DFT results

| formula | symmetry | theory | incompressibility [GPa] |
|---|---|---|---|
| B3 N1 O3 | Cm | r2SCAN | 73 |
| B1 Ir1 Mn1 | Amm2 | r2SCAN | 227 |
| Bi2 S1 Sb2 Se2 | R-3m | r2SCAN+D4 | 32 |
| Ga1 Ge1 Mn2 Sc1 | I4mm | r2SCAN | 85 |